First-principles data

At the PBEsol level, tetragonal AlMg₂LiTe₄ in I4̄2m, No. 121 (at 1.5 GPa) shows a unit cell dimension a of 6.302 Å, a cell parameter along the c axis of 12.16 Å, a mass per unit volume of 4.078 g/cm3, a mean distance to the closest neighbouring atom of 2.650 Å and a ⟨dNN⟩ (Li site, 4-fold coordination) of 2.695 Å.
According to PET-OMat-S (machine-learned potential), Al3TiRh4 in P4/mmm has an atomic volume of 13.9 A^3/atom.
At the HSE06 level, K3NaMoWO8 in P3m1 (+1% uniaxial strain along [11-20]) (remark: doubtful: the cells may differ in a second way, such as a distortion that only some of them made, so their differences needn't come from the stated change) shows a unit cell dimension a of 6.082 Å, a cell parameter along the c axis of 7.695 Å, a mean distance to the closest neighbouring atom of 2.000 Å, a smallest first-neighbour distance of molybdenum of 1.742 Å and a maximum first-shell bond length around molybdenum of 1.763 Å.
At the r²SCAN+SOC level, trigonal Zn₂Cd₂LaBa in P3̄m1, No. 164 shows a density of states N(E) averaged over approximately EF ± 0.2 eV of 0.857 states/eV per atom.